First-principles data

When GaAs(110) (initially clean) + 6.7 HBr(ads) per nm² (1.35 nm² cell) is calculated with r²SCAN+rVV10 (remark: a rebuilt layer, which a real surface needn't reach; from a provisional projection), the mean ICOHP of the intact back bonds to Ga before the modification (surface As bonded to 1 H of the added atoms) is -4.91 eV and the mean ICOHP of the intact back bonds to Ga after the modification (surface As bonded to 1 H of the added atoms) is -5.08 eV.